DFT results

Calculations on MnIrCoAl (P4/nmm) (+2.4% uniaxial strain along [001]) with r2SCAN yield a density of states within about 0.2 eV of the Fermi level of 0.579 states/eV per atom, a spin polarisation near the Fermi level of 20.48 %, a largest spin moment on one atom of 3.571 μB, an orbital moment of the most magnetic element of 0.036 μB, an energy relative to the unstrained cell of 3.509 meV/atom and a uniaxial stress, positive in tension of 3.625 GPa.
With r2SCAN, we obtain for Cu₄Cd₃GeBi₄ (P4̄3m) a formation energy of 0.12 eV/atom.
With GW (G₀W₀@HSE06), we obtain for GeH₄ (C2/c) (2 GPa) a theoretical band gap of 7.96 eV.
With PBEsol, we obtain for LiSbO3 (R-3c) a theoretical smallest direct gap of 2.218 eV.